Calculated properties

amorphous form of InGaZnO₄, In atom (neighbours O at 2.07, 2.08, 2.10, 2.14 and 2.26 Å; nearest metal Zn at 2.96 Å; 5.43 Å from the defect) at an O vacancy holding one H (charge 0; as H on metal; the missing O was bonded to 1 In and 3 Zn; nearest metals Zn at 1.7 Å, Zn at 1.9 Å, Zn at 2.6 Å, In at 2.7 Å and Ga at 3.2 Å)
functional: r2SCAN
remark: not checked against measurements; a learned potential made the glass; this method's Ga and In couplings were 30 to 70% too small in two measured radicals; the isotropic part lacks core polarization; this form is never the stable one in HSE06
¹¹⁵In isotropic hyperfine coupling constant: 122 MHz
¹¹⁵In HFCC (smallest-magnitude principal component): 120 MHz
¹¹⁵In A-tensor principal value (middle by absolute value): 121 MHz
A_max(¹¹⁵In) (hyperfine principal value of largest magnitude): 125 MHz